compound & space group & system & functional & computed band gap energy E$_{g}$ from DD-RSH-CAM [eV] \\
\hline
tetragonal barium peroxide & I4/mmm & against: CdTe & DD-RSH-CAM & 5.65 \\